Ti₆Rh₂Mn₃Co (space group #107); DFT-PBEsol; density 7.521 g/cm³; mean distance to the nearest neighbour 2.538 Å; lattice constant a 4.198 Å; lattice constant c 17.96 Å; mean distance from Co to its 8 nearest neighbours 2.554 Å; mean distance from Mn to its 8 nearest neighbours 2.540 Å